[HSE06] MgSnTe2 [R-3m]: calculated E_gap with SO coupling = 0.00 eV
[r2SCAN] Zn2Sr2O2TeS [P3m1, No. 156]: elastic stiffness C11 = 109 GPa, elastic stiffness C12 = 48.6 GPa, elastic stiffness C13 = 35.7 GPa, elastic stiffness C33 = 82.8 GPa, elastic stiffness C44 = 29.1 GPa, elastic stiffness C14 = 3.0 GPa
[r²SCAN+U+rVV10] MoBr2Cl2 [C2/m, No. 12]: E_hull = 116 meV atom⁻¹, crystallographic density Dx = 4.05 g/cc
[r2SCAN] OsK2Cs3O6 [C2/m, No. 12]: per-atom electron population of the occupied Cs(5p) states = 5.9, barycentre of the filled part of the Cs 5p band referenced to the Fermi energy = -9.70 eV, per-atom electron population of the occupied K(3p) states = 5.9, barycentre of the filled part of the K 3p band referenced to the Fermi energy = -14.15 eV, per-atom electron population of the occupied Os(5d) states = 4.9, barycentre of the filled part of the Os 5d band referenced to the Fermi energy = -6.16 eV
[r2SCAN] AuMoTi3 [Cmcm, No. 63]: V/N = 16.1 Å3/atom
[r²SCAN+rVV10] Rb3MgHg2Cl9 [P-3m1]: average Bader volume of Rb = 29.4 Å^3, average Bader volume of Mg = 5.4 Å^3, average Bader volume of Hg = 18.6 Å^3, average Bader volume of Cl = 31.2 Å^3
[r²SCAN+rVV10 shifted to the HSE06 gap] NpBa2S4 [Pbam, No. 55]: calculated excess of the optical onset over the energy gap = 0.11 eV, energy at which direct absorption first reaches 10 per micrometre = 3.13 eV, α at 589 nm (direct transitions only) = 0.00 per μm, limiting efficiency of a 0.5-micrometre-thick solar cell based on the direct absorption spectrum = 10.5 %
[r2SCAN] Zn3AuNa2 [R-3m, No. 166]: density of states at the Fermi level with spin-orbit coupling = 0.47 per eV per atom